Simulation summary

| Compound | Symmetry | Method | Result |
|---|---|---|---|
| KMgMnCl₅ | #15 | r²SCAN+U+rVV10 | nearest neighbours (Mn–Cl) 2.36 Å; nearest neighbours (Mg–Cl) 2.42 Å; nearest neighbours (K–Cl) 3.07 Å |
| Ag₃Ga | #59 | DFT (r2SCAN) | nearest neighbours (Ag–Ag) 2.85 Å; nearest neighbours (Ag–Ga) 2.85 Å |
| Sr₄Ca₄Mg | #139 | DFT (r2SCAN) | nearest neighbours (Ca–Ca) 3.74 Å; nearest neighbours (Sr–Mg) 3.78 Å |
| Mg₆MnN₅ | #193 | DFT (r2SCAN) | nearest neighbours (Mn–N) 1.74 Å; nearest neighbours (Mg–N) 2.11 Å |
| CaSn₄ | #74 | DFT (r2SCAN) | nearest neighbours (Sn–Sn) 2.94 Å; nearest neighbours (Ca–Sn) 3.33 Å |
| La2Al7 | P-3m1 | DFT (r2SCAN) | nearest neighbours (Al–Al) 2.70 Å; nearest neighbours (La–Al) 3.25 Å |
| Au2ZnAl | P4mm | DFT (r2SCAN) | nearest neighbours (Au–Al) 2.59 Å; nearest neighbours (Au–Zn) 2.61 Å |
| Cs4Ga5Al | C2 | DFT (r2SCAN) | nearest neighbours (Ga–Ga) 2.47 Å; nearest neighbours (Ga–Al) 2.48 Å; nearest neighbours (Cs–Ga) 3.76 Å |
| K₂(OH)Br | #11 | DFT (r2SCAN) | nearest neighbours (O–H) 0.96 Å; nearest neighbours (K–O) 2.55 Å; nearest neighbours (H–Br) 3.04 Å |
| NaLiTa₂S₄ | #164 | DFT (r2SCAN) | nearest neighbours (Ta–S) 2.49 Å; nearest neighbours (Li–S) 2.55 Å; nearest neighbours (Na–S) 2.79 Å |
| Ta4AlC2S | P-6m2 | DFT (r2SCAN) | nearest neighbours (Ta–C) 2.18 Å; nearest neighbours (Ta–S) 2.58 Å; nearest neighbours (Ta–Al) 2.87 Å |
| Mg6PtZn5 | P2/m | DFT (r2SCAN) | nearest neighbours (Mg–Zn) 2.73 Å; nearest neighbours (Mg–Pt) 2.74 Å |